First-principles data

Within SOGGA, Zr₄IrPt₃Ga₂Al₂ (Imm2) (remark: doubtful: it includes the strain energy of another functional's geometry) is found to have an enthalpy of mixing ΔH_mix from the P6̄m2 end members Zr₂Pt₂GaAl and Zr₂Ir₂GaAl of 5.299 meV atom⁻¹.